Computed values

| formula | case | method | remark | relative energy (AbbA BcA stacking taken as zero) [meV per unit cell] | spacing of the atomic planes bounding the van der Waals gap [Å] |
|---|---|---|---|---|---|
| bilayer of ZrSSe (S-Zr-Se from the bottom) on GaSe in AbbA AbC stacking | stacking written from the bottom layer up, anion sites capitalized, lattice mismatch fully accommodated by strain | optB86b-vdW | not checked against measurements; sensitive to the choice of valence shells | 70.51 | 3.618 |